Calculated properties

Q: What does vdW-DF3-opt2 give for Sr7In3O2 in Cmmm ([100] axis strained uniaxially by +2%)?
A: The density of states within about 0.4 eV of the Fermi energy is 0.494 states/eV per atom.

Q: What does OFR2 give for Ge6Si5C5 in Cm?
A: The density of states within about 0.4 eV of the Fermi energy is 0.229 states/eV per atom.

Q: What does r2SCAN+rVV10+SOC give for YZnPb in P6_3/mmc (-1.5% (11-20) biaxial strain)?
A: The density of states within about 0.4 eV of the Fermi energy is 0.169 states/eV per atom, the total energy per atom referenced to zero strain is 4.368 meV atom⁻¹ and the mean in-plane stress (negative in compression) is -2.030 GPa.

Q: What does r²SCAN give for Ni4CuAgIn6 in P2/m (+0.8% uniaxial strain along [100])?
A: The density of states within about 0.4 eV of the Fermi energy is 0.434 states/eV per atom, the total energy per atom referenced to zero strain is 0.479 meV atom⁻¹ and the uniaxial stress (+ tensile, − compressive) is 1.073 GPa.

Q: What does GGA-PBEsol give for LaSc3Co4Ge2Si2 in I4mm (-1% (001) biaxial strain)?
A: The density of states within about 0.4 eV of the Fermi energy is 0.829 states/eV per atom, the total energy per atom referenced to zero strain is 1.158 meV atom⁻¹ and the mean in-plane stress (negative in compression) is -1.190 GPa.

Q: What does r²SCAN give for PbCuAsS4 in C2?
A: The density of states within about 0.4 eV of the Fermi energy is 0.366 states/eV per atom and the energy measured from that of the I-4 ordering with an unlike-pair fraction of 100% is 21.07 meV atom⁻¹.

Q: What does r²SCAN give for ScCr5N6 in C2/m (at a pressure of 4 GPa)?
A: The density of states within about 0.4 eV of the Fermi energy is 0.360 states/eV per atom, the spin polarization around the Fermi energy is 78.60 % and the largest local magnetic moment (spin contribution) is 2.834 μ_B.

Q: What does HSE give for NbW2Mo8 in C2/m (-2.4% (010) biaxial strain)?
A: The density of states within about 0.4 eV of the Fermi energy is 0.400 states/eV per atom, the total energy per atom referenced to zero strain is 34.93 meV atom⁻¹ and the mean in-plane stress (negative in compression) is -15.35 GPa.